First-principles data

HSE06 on r2SCAN geometries gives an H atom (neighbours Ga at 1.63 Å (which has 3 O), Zn at 2.02 Å (4 O), In at 2.19 Å (5 O); nearest O at 2.54 and 2.63 Å) at an O vacancy holding one H (charge 0; as H on metal; the missing O was bonded to 2 In, 1 Ga and 1 Zn; nearest metals Ga at 1.8 Å, Zn at 1.8 Å, In at 2.3 Å, In at 3.5 Å and In at 3.6 Å) in amorphous InGaZnO4 (cooled at 270 K/ps) (remark: a learned potential made the glass; this form is never the stable one in HSE06) a s contribution to the local spin moment in the PAW sphere of 0.002 electrons.